Simulation summary

With DFT-r2SCAN, we obtain for the a-HfO₂–NiTl interface (remark: a learned potential made the glass) a vacuum work function of the separated metal slab of 3.56 eV and an unrelaxed work of separation of 0.358 J/m2.
Calculations on Re3Hf on amorphous Al2O3 with DFT-r2SCAN (remark: a learned potential made the glass) yield a vacuum work function of the separated metal slab of 3.64 eV and an unrelaxed work of separation of 3.04 J/m2.
With DFT-r2SCAN, we obtain for LaPd on amorphous HfO2 (remark: a learned potential made the glass) a vacuum work function of the separated metal slab of 2.60 eV and an unrelaxed work of separation of 2.83 J/m2.
Calculations on CoIn on amorphous HfSiO4 with DFT-r2SCAN (remark: a learned potential made the glass) yield a vacuum work function of the separated metal slab of 4.10 eV and an unrelaxed work of separation of 0.309 J/m2.
Calculations on the a-HfSiO₄–Y₃Be interface with DFT-r2SCAN (remark: a learned potential made the glass) yield a vacuum work function of the separated metal slab of 2.91 eV.
Calculations on the a-ZrO₂–Pt₃Ir interface with DFT-r2SCAN (remark: a learned potential made the glass) yield a vacuum work function of the separated metal slab of 5.33 eV and an unrelaxed work of separation of 1.57 J/m2.
With DFT-r2SCAN, we obtain for the a-HfO₂–PtTa interface (remark: a learned potential made the glass) a vacuum work function of the separated metal slab of 4.26 eV and an unrelaxed work of separation of 3.06 J/m2.
Calculations on the a-Al₂O₃–ZnSi interface with DFT-r2SCAN (remark: a learned potential made the glass) yield a vacuum work function of the separated metal slab of 4.21 eV and an unrelaxed work of separation of 1.20 J/m2.
Calculations on the a-ZrO₂–Ba₃Pt interface with DFT-r2SCAN (remark: a learned potential made the glass) yield a vacuum work function of the separated metal slab of 2.34 eV.
With DFT-r2SCAN, we obtain for the a-Al₂O₃–HfZr interface (remark: a learned potential made the glass) a vacuum work function of the separated metal slab of 3.48 eV and an unrelaxed work of separation of 3.80 J/m2.
Calculations on the a-Al₂O₃–Pt₃Pd interface with DFT-r2SCAN (remark: a learned potential made the glass) yield a vacuum work function of the separated metal slab of 5.17 eV and an unrelaxed work of separation of 1.17 J/m2.
With DFT-r2SCAN, we obtain for the a-Al₂O₃–CaIr interface (remark: a learned potential made the glass) a vacuum work function of the separated metal slab of 2.65 eV and an unrelaxed work of separation of 2.10 J/m2.
With DFT-r2SCAN, we obtain for the a-Al₂O₃–AlMo interface (remark: a learned potential made the glass) a vacuum work function of the separated metal slab of 4.20 eV and an unrelaxed work of separation of 1.60 J/m2.
With DFT-r2SCAN, we obtain for the a-Al₂O₃–Pd₃Ta interface (remark: a learned potential made the glass) a vacuum work function of the separated metal slab of 4.47 eV and an unrelaxed work of separation of 1.33 J/m2.
Calculations on the a-Al₂O₃–Au₃Ti interface with DFT-r2SCAN (remark: a learned potential made the glass) yield a vacuum work function of the separated metal slab of 4.22 eV and an unrelaxed work of separation of 1.60 J/m2.
With DFT-r2SCAN, we obtain for the a-ZrO₂–Ir₃Al interface (remark: a learned potential made the glass) a vacuum work function of the separated metal slab of 4.67 eV and an unrelaxed work of separation of 2.50 J/m2.